First-principles data

[r2SCAN] tetragonal La5Fe2Cu intermetallic (I4/mcm): net spin moment = 0.00 μ_B/atom
[r²SCAN+U] monazite cerous phosphate: net spin moment = 0.17 μ_B/atom
[r²SCAN+U] tetragonal Ge1 Mo1 O4 (I41md): net spin moment = 0.33 μ_B/atom
[r2SCAN] monoclinic TiV4Mn intermetallic (C2/m): net spin moment = 0.00 μ_B/atom
[r²SCAN+U+rVV10] tetragonal Cl2 Cu1 O2 Pb2 (I4/mmm): net spin moment = 0.00 μ_B/atom
[r²SCAN+U+rVV10] tetragonal cesium nickel bromide Cs2NiBr5 (I4mm): net spin moment = 0.12 μ_B/atom
[r2SCAN] ZrTi2Mn9 (C2/m): net spin moment = 0.00 μ_B/atom
[r2SCAN] hexagonal Y6CoGa2 intermetallic (P-62m): net spin moment = 0.23 μ_B/atom
[r2SCAN] tetragonal copper nickel sulfide Cu4NiS4 (I-42m): net spin moment = 0.00 μ_B/atom
[r2SCAN] orthorhombic iron zinc phosphide Fe6ZnP4 (Amm2): net spin moment = 0.53 μ_B/atom
[r²SCAN+U] Ni3O2(BO3) (P2/m): net spin moment = 0.56 μ_B/atom
[r2SCAN] orthorhombic Fe2Ni5Ga intermetallic (Fmmm): net spin moment = 1.04 μ_B/atom
[r²SCAN+rVV10] Cs2YPaS4 (P2/m): net spin moment = 0.00 μ_B/atom
[r²SCAN+U+rVV10] HgTi2Br6 (C2/m): net spin moment = 0.22 μ_B/atom
[r2SCAN] cubic ScWFe4 intermetallic (F-43m): net spin moment = 1.32 μ_B/atom
[r²SCAN+rVV10] rhombohedral La8 P3 Pt1 Te4 (R-3m): net spin moment = 0.11 μ_B/atom
[r2SCAN] Li2AgZnF6 (P1): net spin moment = 0.00 μ_B/atom
[r²SCAN+U] monoclinic Co1 O7 P2 (P21/c): net spin moment = 0.10 μ_B/atom
[r²SCAN+U] monoclinic silver zinc nickel fluoride AgZnNi2F8 (C2/m): net spin moment = 0.00 μ_B/atom
[r²SCAN+U] Ba8Mn8O23 (Amm2): net spin moment = 0.00 μ_B/atom
[r2SCAN] tetragonal FePt6Au intermetallic (P4/mmm): net spin moment = 0.65 μ_B/atom
[r2SCAN] orthorhombic Am1 La1 O5 Ra1 Zn1 (Fmmm): net spin moment = 0.67 μ_B/atom
[r²SCAN+rVV10] triclinic thallium plutonium tin chloride TlPuSn2Cl8 (P-1): net spin moment = 0.42 μ_B/atom
[r2SCAN] trigonal titanium chromium aluminum carbide TiCrAlC (P-3m1): net spin moment = 0.00 μ_B/atom